formula & space group & system & method & result \\
\hline
monoclinic HfO2 & P21/c & Ru on Hf's site & DD-RSH-CAM & distance between Ru and its nearest neighbor O in the -1 charge state 1.98 Å; off-center distance of the Ru dopant, charge state -1 0.23 Å; distance between Ru and its nearest neighbor O in the -2 charge state 2.03 Å; off-center distance of the Ru dopant, charge state -2 0.31 Å; distance between Ru and its nearest neighbor O in the -4 charge state 2.05 Å; off-center distance of the Ru dopant, charge state -4 0.53 Å \\
monoclinic ZrO2 & P21/c & interstitial Ru & DD-RSH-CAM & distance between Ru and its nearest neighbor O in the +5 charge state 1.88 Å; distance between Ru and its nearest neighbor O in the +4 charge state 1.89 Å; distance between Ru and its nearest neighbor O in the +3 charge state 1.98 Å; distance between Ru and its nearest neighbor O in the +2 charge state 2.03 Å; distance between Ru and its nearest neighbor O in the +1 charge state 2.05 Å; distance between Ru and its nearest neighbor O in the 0 charge state 2.07 Å \\